First-principles data

HSE06 predicts that Ag at the Rh position in Hf1 Mo1 Rh1 Zr1 in No. 99 (1 in 8) has a density of states within about 0.4 eV of the Fermi level of 0.600 states/eV per atom.
HSE06 gives Ir1 V11 in No. 71 a density of states within about 0.4 eV of the Fermi level of 0.938 states/eV per atom.
r²SCAN+SOC predicts that Pd at the Rh position in Rh1 Ti2 in No. 139 (1 in 9) has a density of states within about 0.4 eV of the Fermi level of 0.587 states/eV per atom.
r2SCAN predicts that Te at the Cl position (site 1 of 2) in Cl15 Ni1 Zr6 in No. 229 (1 in 30) has a density of states within about 0.4 eV of the Fermi level of 0.296 states/eV per atom.
r2SCAN gives Hf at the Zr position in Cu1 Pd9 Zr2 in No. 123 (1 in 4) a density of states within about 0.4 eV of the Fermi level of 0.589 states/eV per atom.
r2SCAN predicts that a neutral vacant Mo site (next to 8 Nb) in Mo5 Nb4 in No. 164 (36-atom cell) has a density of states within about 0.4 eV of the Fermi level of 0.602 states/eV per atom.
r²SCAN+SOC gives Cd substituting for Sn in Ti3Sn in Pm-3n (1 in 8) a density of states within about 0.4 eV of the Fermi level of 1.395 states/eV per atom.
rVV10 predicts that NbSn4S8Se2 in P-3m1 has a density of states within about 0.4 eV of the Fermi level of 0.220 states/eV per atom.
LDA predicts that Na at the Ba position in cubic BaMoO₃ (25% Na) has a density of states within about 0.4 eV of the Fermi level of 0.323 states/eV per atom.
r²SCAN+SOC predicts that As substituting for Au in Ni2AuSn4 in R-3m (1 in 4) has a density of states within about 0.4 eV of the Fermi level of 0.366 states/eV per atom.
optPBE-vdW predicts that Bi1 Co1 La3 in No. 166 has a density of states within about 0.4 eV of the Fermi level of 0.954 states/eV per atom.
BEEF-vdW gives a neutral vacant Ba site in Ba1 Bi1 F2 Sr1 in No. 107 (25-atom cell) a density of states within about 0.4 eV of the Fermi level of 0.200 states/eV per atom.
PBEsol predicts that a neutral Pb vacancy in Rh3InPbS2 in R-3m (28-atom cell) has a density of states within about 0.4 eV of the Fermi level of 0.470 states/eV per atom.
HSE06 gives Ni at the Si position (10-fold site) in Ir3 Ru1 Si2 in No. 26 (12.5% Ni) a density of states within about 0.4 eV of the Fermi level of 0.399 states/eV per atom.
SG4 gives Li at the Ga position (9-fold site) in Ca1 Co2 Ga3 in No. 63 (1 in 12) a density of states within about 0.4 eV of the Fermi level of 0.750 states/eV per atom.
HSE06 predicts that Co1 Mg1 Ru1 V1 in No. 216 (remark: doubtful: the average over energy may be far from the value at the Fermi level itself, and can even change the other way) has a density of states within about 0.4 eV of the Fermi level of 0.300 states/eV per atom.
r²SCAN+SOC predicts that Mo3 Ta5 in No. 12 has a density of states within about 0.4 eV of the Fermi level of 0.781 states/eV per atom.
rVV10 gives a neutral Ta interstitial in Pt2 S1 Se5 Ta1 in No. 156 (36-atom cell) a density of states within about 0.4 eV of the Fermi level of 0.437 states/eV per atom.
r²SCAN+D3(BJ)-ATM predicts that a neutral vacant Zn site in Ti₃ZnC₂ MAX phase (48-atom cell) has a density of states within about 0.4 eV of the Fermi level of 0.445 states/eV per atom.
r2SCAN predicts that Hf5 Ti3 Zn2 in No. 38 has a density of states within about 0.4 eV of the Fermi level of 1.034 states/eV per atom and an energy of mixing from Ti4Zn and Hf4Zn in the I4/mmm structure of 23.60 meV/atom.
BLYP predicts that Al substituting for Zn in ZrAgZn2 in Fm-3m (1 in 16) has a density of states within about 0.4 eV of the Fermi level of 0.452 states/eV per atom.
PBEsol gives Pb at the Ag position (4-fold site) in Ag6 Al4 Y1 in No. 187 (1 in 18) a density of states within about 0.4 eV of the Fermi level of 0.275 states/eV per atom.
HSE12s predicts that a neutral vacant Nb site in Nb1 Sn1 Ti1 Zn1 in No. 47 (32-atom cell) has a density of states within about 0.4 eV of the Fermi level of 0.400 states/eV per atom.
r²SCAN+D3(BJ)-ATM+SOC gives a neutral vacant Ta site (6-fold site) in C1 N2 Ta2 W1 in No. 1 (36-atom cell) a density of states within about 0.4 eV of the Fermi level of 0.195 states/eV per atom.
r2SCAN predicts that a neutral vacant Ba site in Ba1 O3 Os1 in No. 221 (35-atom cell) has a density of states within about 0.4 eV of the Fermi level of 0.369 states/eV per atom, a spin polarisation near the Fermi level of -0.09 % and a largest spin moment on one atom of 1.044 μB.
r2SCAN gives Al1 Mn2 Pd9 in No. 123 a density of states within about 0.4 eV of the Fermi level of 0.739 states/eV per atom, a spin polarisation near the Fermi level of -12.03 % and a largest spin moment on one atom of 4.243 μB.
vdW-DF-C09 gives Pb at the Sb position in Sb3 Sn1 in No. 166 (1 in 24) a density of states within about 0.4 eV of the Fermi level of 0.384 states/eV per atom.
r2SCAN gives a neutral vacant Mo site in Co4 Mo1 Nb1 in No. 166 (36-atom cell) a density of states within about 0.4 eV of the Fermi level of 1.087 states/eV per atom, a spin polarisation near the Fermi level of -19.57 %, a net spin moment of the cell of 44.85 μB and a largest spin moment on one atom of 1.886 μB.
HSE06 gives Au at the Pd position in Ca1 Pd1 Rh1 Y1 in No. 216 (1 in 8) a density of states within about 0.4 eV of the Fermi level of 0.363 states/eV per atom.
HSE06 gives neutral H in an interstitial position in Cu2 Pd1 in No. 139 (27-atom cell) a density of states within about 0.4 eV of the Fermi level of 0.184 states/eV per atom.
PBEsol gives a neutral vacant Hf site (11-fold site) in Bi2 Ga1 Hf6 in No. 189 (27-atom cell) a density of states within about 0.4 eV of the Fermi level of 0.546 states/eV per atom.
HISS gives Ta7NbN4 in P3m1 a density of states within about 0.4 eV of the Fermi level of 0.333 states/eV per atom.